DFT-r2SCAN gives Co6SiGe3 [Cm] an average nearest-neighbor distance around Si (CN = 8) of 2.329 Å and an average nearest-neighbor distance around Ge (CN = 8) of 2.373 Å.
DFT-r2SCAN gives ordered ZrSi1.25Ge0.75 [Cm, No. 8] an average nearest-neighbor distance around Si (CN = 8) of 2.743 Å and an average nearest-neighbor distance around Ge (CN = 8) of 2.750 Å.
DFT-r2SCAN gives V4Ru8GaSi3 [Pmmm, No. 47] an average nearest-neighbor distance around Si (CN = 8) of 2.554 Å.